Computed values

Within G0W0@ωB97X-D3(BJ)//ωB97X-D3(BJ), gaseous NbOCl2 (name: dichlorooxoniobium) (remark: not checked against measurements) is found to have a vertical ionization energy from occupied level 1 (counted from the HOMO, degenerate levels as one) of 9.2 eV, a vertical ionization energy from occupied level 2 (counted from the HOMO, degenerate levels as one) of 12.2 eV, a vertical ionization energy from occupied level 3 (counted from the HOMO, degenerate levels as one) of 12.4 eV, a vertical ionization energy from occupied level 4 (counted from the HOMO, degenerate levels as one) of 12.6 eV, a vertical ionization energy from occupied level 5 (counted from the HOMO, degenerate levels as one) of 12.8 eV and a vertical ionization energy from occupied level 6 (counted from the HOMO, degenerate levels as one) of 13.6 eV.
Within G0W0@ωB97X-D3(BJ)//ωB97X-D3(BJ), gaseous SiMeI (name: iodo(methyl)silicon) is found to have a vertical ionization energy from occupied level 1 (counted from the HOMO, degenerate levels as one) of 8.8 eV, a vertical ionization energy from occupied level 2 (counted from the HOMO, degenerate levels as one) of 10.0 eV, a vertical ionization energy from occupied level 3 (counted from the HOMO, degenerate levels as one) of 11.5 eV, a vertical ionization energy from occupied level 4 (counted from the HOMO, degenerate levels as one) of 14.7 eV and a vertical ionization energy from occupied level 5 (counted from the HOMO, degenerate levels as one) of 15.6 eV.